First-principles data

crystal & case & method & remark & reaction energy of the ligand uptake step [eV] \\
\hline
F-terminated m-HfO$_2$(-111) (18.3 F nm⁻²) & reaction Hf(SCH3)2* + F* + CH3SH(g) → Hf(SCH3)3* + HF(g) at a top Hf atom (originally bonded to 6 F; already out on the surface, 6.3 Å from its lattice site), in a rebuilt form of the surface, 1.31 nm² cell & r²SCAN+rVV10 & not checked against measurements; includes a rearrangement of the surface; the surface has many rebuilt forms, and lower ones may exist; the surface is metastable, as it has a lower form & 0.83 \\
GaF$_3$(01-12) slab at its fivefold-coordinated site & reaction Ga* + F* + NH3(g) → Ga(NH2)* + HF(g) at a top Ga atom (originally bonded to 5 F), 2.01 nm² cell & r²SCAN+rVV10 & not checked against measurements & -0.37 \\
MnCl$_2$(10-14) facet & reaction Mn(CNCH3)* + CNCH3(g) → Mn(CNCH3)2* at a top Mn atom (originally bonded to 5 Cl), 1.58 nm² cell & rev-vdW-DF2//r²SCAN+rVV10 & not checked against measurements; a state may be metastable & -0.59 \\
β-ZrF$_4$(100) + 1 ZrF$_4$ unit & reaction Zr(NH2)* + F* + NH3(g) → Zr(NH2)2* + HF(g) at the added Zr atom (originally bonded to 6 F), 1.54 nm² cell & rev-vdW-DF2//r²SCAN+rVV10 & not checked against measurements; a state may be metastable & 0.71 \\
F/NH-terminated β-Si$_3$N$_4$(0001) (6.0 F/nm², 6.0 NH/nm²) & reaction Si* + F* + Hacnac(g) → Si(acnac)* + HF(g) (acnac = 4-iminopent-2-en-2-olate) at a top Si atom (originally bonded to 3 N and 1 F), 1.50 nm² cell & rev-vdW-DF2//r²SCAN+rVV10 & not checked against measurements & 0.70 \\
BaF$_2$(111) facet & reaction Ba(NH3)* + NH3(g) → Ba(NH3)2* at a top Ba atom (originally bonded to 7 F), 1.48 nm² cell & RPBE//r²SCAN+rVV10 & not checked against measurements & 0.06 \\
ScF$_3$(100) slab at its fivefold-coordinated site & reaction Sc(PEt3)* + PEt3(g) → Sc(PEt3)2* at a top Sc atom (originally bonded to 5 F), 1.62 nm² cell & r²SCAN+rVV10 & not checked against measurements; a state may be metastable; includes a rearrangement of the surface & 0.29 \\
α-AlF$_3$(01-12) at its fivefold-coordinated site & reaction Al* + DME(g) → Al(DME)* (DME = 1,2-dimethoxyethane) at a top Al atom (originally bonded to 5 F), 1.92 nm² cell & RPBE//r²SCAN+rVV10 & not checked against measurements & -0.50 \\
SnF4(001) & reaction SnBr2* + F* + HBr(g) → SnBr3* + HF(g) at a top Sn atom (originally bonded to 6 F), 1.65 nm² cell & r²SCAN+rVV10 & not checked against measurements; a state may be metastable & 0.35 \\
fluorinated anatase TiO2(101), with 10.3 F per nm² & reaction Ti(NMe2)* + F* + Ga(NMe2)3(g) → Ti(NMe2)2* + GaF(NMe2)2(g) at a top Ti atom (originally bonded to 4 O and 2 F), 1.16 nm² cell & HSE06-D3(BJ)//r²SCAN+rVV10 & not checked against measurements; a state may be metastable & 0.32 \\